DFT results

Ca4MgTe3S2 (Imm2)
functional: HSE
theoretical VBM–CBM gap: 2.52 eV

(11-20)-oriented LaCsTe2 surface (R-3m), 11.7 Å thick layer
functional: HSE
theoretical VBM–CBM gap: 2.05 eV

(100)-oriented AuNaO2 surface (Cmcm), 9.0 Å thick layer
functional: HSE
theoretical VBM–CBM gap: 2.39 eV

Cd2OSe (Cmc21)
functional: LDA
theoretical VBM–CBM gap: 0.00 eV

(110)-oriented CdPo surface (F-43m), 9.5 Å thick layer
functional: LDA
theoretical VBM–CBM gap: 0.76 eV

(10-10)-oriented Sn2NiPd surface (P-3m1), 3.5 Å thick layer
functional: HSE
theoretical VBM–CBM gap: 0.00 eV

(001)-oriented InK4Br5 surface (I4/m), 13.1 Å thick layer
functional: HSE
theoretical VBM–CBM gap: 4.32 eV

Zr2Fe2CSi2 (C2/m)
functional: PBEsol+DMFT
theoretical VBM–CBM gap: 0.00 eV

(10-11)-oriented Co3Fe4 surface (R-3m), 10.1 Å thick layer
functional: r²SCAN
theoretical VBM–CBM gap: 0.00 eV

ZnN6 (C2)
functional: HSE
theoretical VBM–CBM gap: 5.15 eV

(100)-oriented AuPdSrAs2 surface (P4/nmm), 4.5 Å thick layer
functional: HSE
theoretical VBM–CBM gap: 0.00 eV

(11-20)-oriented WTaN2 surface (P3m1), 7.5 Å thick layer
functional: r²SCAN
remark: doubtful: the gap is so narrow that the bands may be crossed or inverted
theoretical VBM–CBM gap: 0.07 eV

(110)-oriented Zn4TiZr5 surface (P4/mmm), 6.9 Å thick layer
functional: HSE
theoretical VBM–CBM gap: 0.00 eV

(010)-oriented SnGaAu3 surface (P21/m), 4.2 Å thick layer
functional: WC
theoretical VBM–CBM gap: 0.00 eV

Ba4Li3AgCu4As8 (I-42m)
functional: HSE
theoretical VBM–CBM gap: 0.00 eV

WCr2, (001) film, about 13 Å thick, with V for the outermost Cr
functional: LDA
theoretical VBM–CBM gap: 0.00 eV